First-principles data

MnPtBe (I4mm, no. 107) by r2SCAN → E_f -0.48 eV per atom
LiMnSe2 (P-3m1, no. 164) by r2SCAN → E_f -1.01 eV per atom
Ba3Ga2Ge4 (P31m, no. 157) by r2SCAN → E_f -0.62 eV per atom
cubic mercuric fluoride by r2SCAN → E_f -1.61 eV per atom [measured: formation enthalpy = -422.6 kJ/mol (cubic, 298 K)]
ordered Hf0.75Ti0.25 (P-6m2, no. 187) by r2SCAN → E_f 0.03 eV per atom
AgBeCdInPo4 (I-4, no. 82) by r2SCAN → E_f -0.20 eV per atom
Tl2Pd3PtSe6 (R-3m, no. 166) by r2SCAN → E_f -0.49 eV per atom
Ba4ScO4 (I4/m, no. 87) by PBEsol → E_f -2.31 eV per atom
Sc2Mo7C9 (P-6m2, no. 187) by r2SCAN → E_f -0.28 eV per atom
Hf2MoC3 (P63/mmc, no. 194) by r2SCAN → E_f -0.79 eV per atom
Ga5Al5BiSb7As2 (P1, no. 1) by r2SCAN → E_f -0.27 eV per atom
Sc5O4N (R-3m, no. 166) by r2SCAN → E_f -2.98 eV per atom
SiO(SeO3) (Pna21, no. 33) by r2SCAN+rVV10 → E_f -1.81 eV per atom
Cs2PtSn12 (Fm-3, no. 202) by r2SCAN → E_f -0.08 eV per atom
hafnium monosilicide (Cmcm, no. 63) by r2SCAN → E_f -0.85 eV per atom [measured: HfSi (Pnma): formation enthalpy = -142 kJ/mol (298 K)]
YAuO2 (P2/c, no. 13) by r2SCAN → E_f -2.38 eV per atom